MS0 run on Co5 Fe1 Li2 in No. 139, -2.4% strain applied along the [100] axis finished: net spin moment = 1.35 μ_B/atom
HSE06 hybrid DFT run on Ni1 Pd2 Sc4 Zn1 in No. 166 finished: electronic DOS in a window of about ±0.2 eV centered on the Fermi energy = 0.554 states/eV per atom, Voigt–Reuss–Hill shear modulus = 29.30 GPa, polycrystalline Young's modulus (Hill) = 80.41 GPa, elastic tensor component C11 = 154.1 GPa, elastic tensor component C12 = 84.80 GPa, elastic tensor component C13 = 76.07 GPa
r2SCAN meta-GGA run on C5 Hf1 Ta2 Ti1 V1 in No. 6 finished: electronic DOS in a window of about ±0.4 eV centered on the Fermi energy = 0.311 states/eV per atom
CHGNet 0.3.0 (machine-learned potential) run on lead cobalt tungstate (Pb2CoWO6) in No. 12 (remark: without LO-TO splitting) finished: ω_max(Γ) = 775 cm^-1